With r2SCAN, we obtain for gallium aluminum oxide (GaAlO₃) (R3̄c, rhombohedral) (remark: doubtful: it includes the strain energy of another functional's geometry) a formation energy of -2.62 eV/atom. Calculations on titanium sulfide (TiS) (Fm3̄m, cubic) with PBE yield a formation energy of -1.20 eV/atom. Measurements on TiS (P63/mmc) find a formation enthalpy of -65 kcal/mol, or -1.41 eV/atom (298 K). Calculations on magnesium cobalt nickel carbide (Mg₂Co₃Ni₃C₂) (Pmmm, orthorhombic) with LDA yield a formation energy of -0.19 eV/atom. With SevenNet-l3i5 (machine-learned potential), we obtain for LiCaAuAl intermetallic (F4̄3m, cubic) a formation energy of -0.44 eV/atom. With rev-vdW-DF2, we obtain for TaSi₄C₃Ge₂ (R3m, rhombohedral) a formation energy of 0.10 eV/atom. Calculations on CoAgCu intermetallic (P3m1, trigonal) with PBEsol yield a formation energy of 0.29 eV/atom. With PBE, we obtain for Nb₃CN₂ (Immm, orthorhombic) a formation energy of -0.90 eV/atom. With PBE, we obtain for Ni8CN (P4/mmm) (spins ferromagnetic) a formation energy of 0.13 eV/atom.